Calculated properties

When Pb$_4$MgS$_4$Se (space group Cm) is calculated with DFT-PBEsol, the mean distance between the magnesium site and the 6 closest atoms is 2.715 Å.